First-principles data

## trigonal RhTeBr (space group P3m1)
HSE06 results
electron effective mass: 0.84 m_e

## Lu2ScAlO6 (space group C2/m), +3% uniaxial strain along [010], other dimensions held
N12 results
electron effective mass: 0.60 m_e

## Ag2CdSiS3Te (space group Cm), +2.4% biaxial strain in the (001) plane
LAK results
electron effective mass: 0.19 m_e

## MgGeZn4O6 (space group P3)
r2SCAN results
electron effective mass: 0.57 m_e

## monoclinic indium aluminum phosphide (In5AlP6) (space group Pm), (010)-plane biaxial strain: +1.5%
r2SCAN results
electron effective mass: 0.10 m_e

## Na5BiO5 (space group C2/m)
LDA results
electron effective mass: 0.34 m_e

## orthorhombic indium aluminum phosphide (InAl5P6) (space group C222), (001)-plane biaxial strain: -0.75%
r2SCAN results
electron effective mass: 0.34 m_e

## orthorhombic magnesium vanadium oxide (MgVO3) (space group Cmcm), (100) biaxial strain, ε∥ = +2.4%, ε⊥ = 0
HSE06 results
electron effective mass: 2.05 m_e

## HfZrS3Se (space group Pm)
r²SCAN+D3(BJ) results
remark: doubtful
electron effective mass: 0.65 m_e

## rhombohedral mercury zinc oxide (HgZnO2) (space group R-3m), (10-10)-plane biaxial strain: -0.8%
r2SCAN results
remark: doubtful: a label or description may not fit the structure that was computed
electron effective mass: 0.38 m_e

## monoclinic Sn4AtI7 (space group Cm)
rVV10 results
electron effective mass: 0.28 m_e

## monoclinic C9H6CrO3 (space group P21/m), 1 GPa
r²SCAN+D3(BJ) results
electron effective mass: 2.42 m_e

## monoclinic Y2O3 (space group C2/m), at 10 GPa
r2SCAN results
electron effective mass: 1.21 m_e

## Rb3TaSe4 (space group I-43m)
HSE03 results
electron effective mass: 0.87 m_e

## triclinic C4H5N3O2 (space group P1)
PBEsol+D3(BJ) results
electron effective mass: 2.63 m_e

## C7H5NO5 (space group P-1), +1.5% biaxial strain in the (001) plane
r²SCAN+D3(BJ)-ATM results
electron effective mass: 3.66 m_e

## orthorhombic CsRbLi2Cd2Te4 (space group C222)
MN12-SX results
electron effective mass: 0.20 m_e

## monoclinic Ba2SiO4 (space group P21/m), (100)-plane biaxial strain: -2.4%
LDA results
electron effective mass: 0.45 m_e

## tetragonal lead tin magnesium selenide (PbSnMgSe3) (space group I4mm)
r2SCAN results
remark: doubtful
electron effective mass: 0.25 m_e

## Li2CdSiSe3Te (space group Cm)
LMBJ results
electron effective mass: 0.26 m_e

## monoclinic Cu2SiSe3 (space group Cc), (010)-plane biaxial strain: -2.4%
LDA+U results
electron effective mass: 0.10 m_e

## BiPTe2S4 (space group P1)
PBEsol results
electron effective mass: 1.27 m_e

## cubic cesium sodium ytterbium chloride (Cs2NaYbCl6) (space group Fm-3m), (001)-plane biaxial strain: -2.4%
r2SCAN results
electron effective mass: 1.12 m_e

## rhombohedral copper gallium titanium oxide (CuGaTi2O6) (space group R3), (10-10)-plane biaxial strain: -1.2%
PBEsol results
remark: doubtful
electron effective mass: 2.54 m_e